{"formula": "monoclinic HfO₂", "sg": "P2₁/c, no. 14", "case": "(Si_Hf–Nb_Hf) defect complex, charge +1, C1 symmetry", "xc": "DFT-r2SCAN", "mean distance from Si to 3 O neighbours (for the defect's Si) [Å]": 1.664, "net spin moment [μB]": 0}